First-principles data

Within SevenNet-0 (machine-learned potential), MgMnZn4Se6 (P-6) is found to have an enthalpy of formation of -0.65 eV per atom.
ZnIn6GeN8 (Pm) was studied in r2SCAN, where its unit-cell edge length a equals 6.071 Å, its b lattice parameter equals 3.441 Å and its c lattice constant equals 11.20 Å.
Ru2InPb3 (Fmmm) was studied in PBEsol+DMFT, where its largest long-lived d-shell local moment in the paramagnetic state equals 0.179 Bohr magnetons, its max. instantaneous d moment equals 1.480 Bohr magnetons and its ratio of the quasiparticle effective mass to the band mass equals 1.179.
NaMgSb (P4/nmm) was studied in r2SCAN+D4 (remark: doubtful: it includes the strain energy of another functional's geometry), where its enthalpy of formation equals -0.65 eV per atom.
Neutral Ge_Ti (site 1 of 2) in Ti3Pt3Ge2Si (Imm2) (vs. pure elements, 36 atoms/cell) was studied in TM (remark: doubtful: it includes the strain energy of another functional's geometry), where its defect formation energy equals 2.05 eV.
The (110) facet of Hf5In3 (P4/mmm) (6.5 Å slab) was studied in HSE06 (remark: doubtful: it includes the strain energy of another functional's geometry), where its surface energy γ equals 1.71 J m-2.
Within BLYP, the (110) surface of MgPd2Ga (Fm-3m) (8.7 Å film) is found to have a DOS near E_F (about ±0.2 eV) of 0.415 states/eV per atom.
Within PBEsol+D3(BJ), the (110) facet of GaSnBi (I4mm) (12.2 Å slab) (remark: doubtful) is found to have a DOS near E_F (about ±0.2 eV) of 0.439 states/eV per atom.